Formula & Space group & Case & lab value & Theory & Remark & Result \\
\hline
Cs3RbOBr2 & Immm & - & - & vdW-DF3-opt1 & - & electron effective mass 0.38 m0 \\
K2Cr2O7 & C2/c & sulfur substitutional on chromium, 1/8 substitution & - & HSE06 & - & substitution energy -0.22 eV \\
CdGePAs(010) surface & Cc & 8.2-Å-thick slab & - & r2SCAN & - & surface energy per unit area 0.65 J/m² \\
K2Cu2GeS4 & P2/c & Al substituting for Ge, 1 in 4 & undoped K2Cu2GeS4 (monoclinic): band gap 2.3 eV (single crystal) & ωB97X & doubtful & calculated width of the largest electronic gap close to EF 4.724 eV \\
Ta5MoSi8 & Amm2 & - & - & LDA & - & average DOS within approximately ±0.4 eV of the Fermi level 0.437 states/eV per atom \\
MgCu2In & Fm-3m & - & - & LDA & - & average DOS within approximately ±0.2 eV of the Fermi level 0.203 states/eV per atom; Fermi-surface average of vF 13.52 10⁵ m/s \\
ordered Hf0.75Zr0.25S1.25Te0.75 & P3m1 & neutral tellurium antisite on the sulfur site (site 1 of 5), 48 atoms per supercell, pure elements as reference & - & r2SCAN+D3(BJ) & - & ΔEf 1.43 eV \\
NdBiSbO4I & I4/mmm & - & - & SevenNet-0 (machine-learned potential) & - & shear sound speed (polycrystalline) 1.845 km s⁻¹; θD from elastic constants 229.8 K \\
ordered In0.25Al0.75P0.5As0.5(11-20) surface & R3m & 8.0-Å-thick slab & - & rev-vdW-DF2 & - & E_vac − E_VBM 5.49 eV \\
GeBiSbTe4 & Pm & 2D sheet, 1 layer thick & - & r2SCAN+rVV10 & doubtful & CBM depth below vacuum 4.73 eV \\
ordered Mg0.5Zn0.5Se0.125Te0.875 & Pmm2 & - & - & HSE06 & - & calculated bandgap energy 2.22 eV \\
PdF5 & C2/c & neutral Pd vacancy, 36-atom cell, Pd-rich & - & PET-OMAD-S (machine-learned potential) & doubtful: it includes the strain energy of another functional's geometry & ΔEf 6.05 eV \\
ordered ReS0.5Se0.5Te & P-1 & 2D sheet, 3 ML & - & r2SCAN & - & electron effective mass 1.48 m0 \\
YRh2Pt & C2/m & cobalt substitutional on platinum (site 1 of 2), 1/9 substitution & - & HSE06 & - & average DOS within approximately ±0.4 eV of the Fermi level 0.467 states/eV per atom; spin polarization ratio near the Fermi energy -1.57 %; total magnetization of the cell 1.634 μB; largest local magnetic moment (spin contribution) 2.190 μB \\
La2NSeF & C2/m & - & - & PET-MAD-S 1.6 (machine-learned potential) & - & E_form -2.74 eV atom⁻¹ \\
YSc2N3(100) surface & Cmcm & 11.4-Å-thick slab & - & TASK & - & CBM depth below vacuum 1.36 eV \\